DFT results

At the optB86b-vdW level, In₂GaAsPSb [Cm, No. 8] (+3.38% shear, axes [100] and [010]) shows a strain energy of 2.131 meV per atom and a shear component of the stress tensor of 0.724 GPa.
According to AM05, LiZrIrSn [F4̄3m, No. 216] has a formation energy per atom of -0.78 eV per atom.